Q: What does TASK give for Cs3O4Re (space group No. 44)?
A: The calculated lowest direct bandgap is 2.510 eV.

Task: estimate the HSE06 result for SnSe2 (space group R-3m) (on the lattice of PtSe2).
Answer: calculated lowest direct bandgap 1.336 eV
In experiments on SnSe2 (phase not stated), the smallest direct gap is 1.97 eV (single crystal, 77 K, allowed direct transitions, n-type, optical absorption).

Q: What does HSE06 give for Bi4Br3Ca4IO8 (space group No. 8) (-0.5% (010) biaxial strain)?
A: The calculated lowest direct bandgap is 4.402 eV.

Q: What does PBEsol give for CdPb5SeTe5 (space group No. 156) ((0001)-plane biaxial strain: -2.4%, cell clamped out of plane)?
A: The calculated lowest direct bandgap is 0.544 eV.